When hexagonal lithium antimonide (space group #194) is calculated with GW (G0W0@PBEsol), the computed energy band gap is 1.1 eV. In experiments on it, the band gap is 1.0 eV (hexagonal, n-type photocathode).